According to DFT-r2SCAN, AgMg(SO4)2 in C2/m has a mean atomic volume of 12.3 Å³/atom.

At the DFT-r2SCAN level, HoNiIn in P-62m shows a mean atomic volume of 19.6 Å³/atom.